| compound | case | theory | remark | A_iso(¹⁷⁷Hf) [MHz] | dipolar ¹⁷⁷Hf hyperfine coupling constant T (A∥ = a_iso + 2T) [MHz] |
|---|---|---|---|---|---|
| monoclinic HfO2 | In_Hf–V_O, charge 0, spin 1/2, on the O site with 3 Hf at a mean 2.08 Å, about C1 symmetry, nucleus: Hf with 6 O at 2.03 to 2.16 Å, 3.86 Å from the atom with the most spin | PBEsol on HSE06 geometries | this charge is never the stable one; the isotropic part lacks core polarization | 63.9 | 5.99 |